{"formula": "the gas-phase ion-pair formation e⁻ + InMe2(StBu) → InMe(StBu)⁺ + CH3⁻ + e⁻", "xc": "PBE0-D3(BJ)//ωB97X-D3(BJ)", "remark": "not checked against measurements", "thermodynamic energy threshold E_thr at 0 K [eV]": 8.68}
{"formula": "electron-induced heterolytic cleavage BCl2I → BClI⁺ + Cl⁻ in the gas phase", "xc": "CCSD(T)//ωB97X-D3(BJ)", "remark": "not checked against measurements", "thermodynamic energy threshold E_thr at 0 K [eV]": 8.45}
{"formula": "gas-phase ion-pair formation e⁻ + SiEt(OMe)2 → Si(OMe)2⁺ + C2H5⁻ + e⁻", "xc": "PBE0-D3(BJ)//ωB97X-D3(BJ)", "remark": "not checked against measurements", "thermodynamic energy threshold E_thr at 0 K [eV]": 10.43}
{"formula": "W(N2)⁻ + CO channel of dissociative attachment to W(CO)(N2) in the gas phase", "xc": "PBE0-D3(BJ)//ωB97X-D3(BJ)", "remark": "not checked against measurements; a ground state's spin is unsure", "thermodynamic energy threshold E_thr at 0 K [eV]": 0.70}